With DFT (PBEsol), we obtain for SrY2Se2S2 [P2/m] (3 + 3 superlattice) a formation energy of -2.04 eV/atom.
With HSE06 hybrid DFT, we obtain for monoclinic TiRh₂ [C2/m, No. 12] a formation energy of -0.86 eV/atom.
Calculations on orthorhombic LuHfMnNi₂ [Pmmn, No. 59] (2/2 superlattice) with N12 (remark: doubtful: it relaxed to a cell whose proportions differ from the given one's by over 8%) yield a formation energy of -0.26 eV/atom.
With DFT (PBEsol), we obtain for La2AuZnSiGe [P-6m2] (1 + 1 superlattice) a formation energy of -0.79 eV/atom.